Calculated properties

intermetallic TiAg2Al5 (I4/mmm, No. 139), fixed TiCo2Al5 cell by MACE-MPA-0 (machine-learned potential) → shear modulus (Hill average) 82.49 GPa, Young's modulus (Hill average) 220.6 GPa, elastic constant C11 306.0 GPa, elastic constant C12 142.2 GPa, elastic constant C13 209.7 GPa, elastic constant C33 318.5 GPa
TlMgBiI6 (thallium magnesium bismuth iodide) (P312, No. 149) by PBEsol → shear modulus (Hill average) 5.56 GPa, Young's modulus (Hill average) 14.85 GPa, elastic constant C11 28.09 GPa, elastic constant C12 15.57 GPa, elastic constant C13 11.07 GPa
intermetallic CrFe2Rh (I4/mmm, No. 139) by MACE-MPA-0 (machine-learned potential) → shear modulus (Hill average) 85.91 GPa, Young's modulus (Hill average) 216.3 GPa, elastic constant C11 216.1 GPa, elastic constant C12 102.4 GPa, elastic constant C13 121.5 GPa, elastic constant C33 224.5 GPa
AgZnTe2 (silver zinc telluride) (Aem2, No. 39) by PET-OMAD-S (machine-learned potential) → shear modulus (Hill average) 7.70 GPa, Young's modulus (Hill average) 21.98 GPa, highest zone-centre vibration of the computed cell 183.6 cm⁻¹, energy relative to the I-42d order -1.498 meV/atom, Poisson's ratio (Hill average) 0.427, longitudinal speed of sound in a polycrystal 3.130 km/s
intermetallic AlNb2Mo (Immm, No. 71) by PET-OMat-S (machine-learned potential) → shear modulus (Hill average) 60.39 GPa, Young's modulus (Hill average) 161.0 GPa, Poisson's ratio (Hill average) 0.333, longitudinal speed of sound in a polycrystal 5.678 km/s, transverse speed of sound in a polycrystal 2.842 km/s, elastic Debye temperature 368.1 K
Tl3TeO3F3 (R3) by SevenNet-0 (machine-learned potential) (remark: doubtful: it relaxed to a cell whose proportions differ from the given one's by over 8%) → shear modulus (Hill average) 3.56 GPa, Young's modulus (Hill average) 10.22 GPa, elastic constant C11 33.66 GPa, elastic constant C12 31.20 GPa, elastic constant C13 21.88 GPa, elastic constant C33 25.93 GPa
CdZn3Se4 (cadmium zinc selenide) (I-42m, No. 121) by optB88-vdW → shear modulus (Hill average) 19.41 GPa, Young's modulus (Hill average) 52.23 GPa, elastic constant C11 73.40 GPa, elastic constant C12 50.18 GPa, elastic constant C13 47.87 GPa
Y2SbTe (Imma, No. 74) by MACE-MPA-0 (machine-learned potential) → shear modulus (Hill average) 30.69 GPa, Young's modulus (Hill average) 78.16 GPa, highest zone-centre vibration of the computed cell 165.2 cm⁻¹, energy relative to the R-3m order 6.239 meV/atom, Poisson's ratio (Hill average) 0.274, longitudinal speed of sound in a polycrystal 4.061 km/s
intermetallic Ni3Ag2Cu2 (C2/m, No. 12) by MACE-MPA-0 (machine-learned potential) → shear modulus (Hill average) 38.36 GPa, Young's modulus (Hill average) 104.1 GPa, Poisson's ratio (Hill average) 0.356, longitudinal speed of sound in a polycrystal 4.319 km/s, transverse speed of sound in a polycrystal 2.040 km/s, elastic Debye temperature 288.1 K
antiperovskite Ca3SnO (Pm-3m, No. 221) by SevenNet-0 (machine-learned potential) → shear modulus (Hill average) 30.51 GPa, Young's modulus (Hill average) 76.90 GPa, elastic constant C11 87.36 GPa, elastic constant C12 36.50 GPa, elastic constant C44 34.46 GPa, Poisson's ratio (Hill average) 0.260
InGa2AlP4 (indium gallium aluminum phosphide) (I-4, No. 82) by MACE-MPA-0 (machine-learned potential) → shear modulus (Hill average) 41.14 GPa, Young's modulus (Hill average) 105.8 GPa, elastic constant C11 123.2 GPa, elastic constant C12 63.22 GPa, elastic constant C13 62.34 GPa, elastic constant C33 119.9 GPa
CsKOsO4 (cesium potassium osmium oxide) (I-4, No. 82) by PBEsol → shear modulus (Hill average) 3.91 GPa, Young's modulus (Hill average) 10.85 GPa, elastic constant C11 27.41 GPa, elastic constant C12 11.90 GPa, elastic constant C13 11.55 GPa